Calculated properties

crystal & symmetry & case & theory & remark & result \\
\hline
BeCdSeTe & Cc & - & r2SCAN & - & highest zone-centre vibration of the computed cell 472.6 cm⁻¹; energy of mixing from Be2SeTe and Cd2SeTe in the I-42d structure 22.48 meV/atom \\
LiTaIrAl & F-43m & +3% biaxial strain in the (001) plane & PBEsol & doubtful & static dielectric constant 35 \\
BaCd2AgZn & I4mm & - & SevenNet-l3i5 (machine-learned potential) & - & formation energy -0.3 eV/atom \\
HfPtAg2 & I4/mmm & same cell size and shape as HfPtPd2 & r2SCAN & - & density of states within about 0.2 eV of the Fermi level 0.403 states/eV per atom; mean Fermi velocity 5.061 10⁵ m/s; Drude plasma energy (mean over directions) 4.748 eV; Drude plasma energy (in the basal plane) 5.355 eV; Drude plasma energy (along c) 3.207 eV; resistivity times mean free path, ρλ (mean over directions) 15.08 10⁻¹⁶ Ω m² \\
CdIr2Ge2 & I4/mmm & - & HSE06 & - & volume 17 Å³/atom \\
CaAg2SiSeS3 & P1 & - & HSE06 & - & formation energy -0.9 eV/atom \\
Ge3N4 & I-43d & - & DD-RSH-CAM & - & calculated smallest direct gap 4.063 eV \\
Ba5Bi2OTe & P4/mmm & - & PBEsol & - & formation energy -1.5 eV/atom \\
TiRhAg2 & I4/mmm & 3 GPa & LDA & - & volume 15 Å³/atom \\
Pt5Ag & Cmmm & - & HISS+SOC & - & volume 15 Å³/atom \\
BaSrMgP2 & Cm & - & r2SCAN & - & mean electron effective mass 0.43 m_e \\
Zr3SiO & Cmcm & - & PBEsol & - & formation energy -1.6 eV/atom \\